compound; symmetry; system; method; work function φ [eV]
D023-ZrGa3; -; (110) face; r2SCAN; 4.01
L21 YCu2In; -; (110) face; PBE; 3.63
In3 Pa1; Pm-3m; (111) face; r2SCAN+rVV10; 3.91
CsNiAs; Pnma; (001) surface; r2SCAN; 2.06